DFT results

a-In-Zn-O (cation ratio In:Zn = 1:2), Zn atom (bonded to 4 O; 3.93 Å from the defect) at an O vacancy holding two H (charge 0; as two H on metals; the missing O was bonded to 4 In; nearest metals In at 2.3 Å, In at 2.6 Å, In at 2.6 Å, In at 2.8 Å and Zn at 3.0 Å) / r2SCAN meta-GGA (remark: such values missed their lab check; a learned potential made the glass) / quadrupole coupling C_Q of ⁶⁷Zn: 22.5 MHz / field-gradient asymmetry η: 0.89
a-InGaZnO₄, Zn atom (bonded to 4 O; 3.83 Å from the defect) (the higher in coupling of 2 such) at an O vacancy holding two H (charge +2; as one H on metal and a hydroxyl; the missing O was bonded to 3 In and 1 Ga; nearest metals In at 2.1 Å, In at 2.2 Å, Ga at 2.3 Å, In at 2.4 Å and Ga at 3.4 Å) / HSE06 on r2SCAN geometries (remark: such values missed their lab check; a learned potential made the glass) / quadrupole coupling C_Q of ⁶⁷Zn: 43.4 MHz
amorphous 5:1:6 indium-gallium-zinc oxide, Zn atom (bonded to 5 O; 3.89 Å from the defect) at an O vacancy holding two H (charge +2; as one H on metal and a hydroxyl; the missing O was bonded to 2 In and 1 Ga; nearest metals Ga at 1.7 Å, In at 2.1 Å, Zn at 3.2 Å, In at 3.3 Å and Zn at 3.4 Å) / r2SCAN meta-GGA (remark: such values missed their lab check; a learned potential made the glass) / quadrupole coupling C_Q of ⁶⁷Zn: 15.6 MHz / field-gradient asymmetry η: 0.48
amorphous 1:1:2 indium-gallium-zinc oxide, Zn atom (bonded to 4 O; 2.43 Å from the defect) at interstitial H (charge -1; as a hydroxyl; nearest metals Zn at 2.4 Å, Zn at 2.5 Å, In at 2.7 Å, Zn at 2.8 Å and Zn at 3.3 Å) / LAK on r2SCAN geometries (remark: such values missed their lab check; a learned potential made the glass; metals trap two of the electrons, and in HSE06 such forms are almost never as stable as charge +1; includes a lasting rearrangement of the glass) / quadrupole coupling C_Q of ⁶⁷Zn: 18.4 MHz